Simulation summary

HSE06 on r2SCAN geometries run on a-InGaZnO4 cooled at a rate of 270 × 10¹² K/s, Ga atom (neighbours O at 1.84, 1.85, 1.85 and 1.90 Å; nearest metal Ga at 3.05 Å; 4.12 Å from the defect) at an O vacancy (charge +1; the missing O was bonded to 1 In, 1 Ga and 2 Zn; nearest metals Ga at 1.6 Å, Zn at 2.1 Å, In at 2.3 Å, Zn at 2.7 Å and Ga at 3.4 Å) (remark: a learned potential made the glass; the structure isn't a minimum in HSE06; this form is never the stable one in HSE06) finished: s-orbital spin population in the atom's PAW sphere = 0.003 electrons, np↑ − np↓ within the atomic PAW sphere = 0.006 electrons, local d spin magnetization in the PAW sphere = 0.001 electrons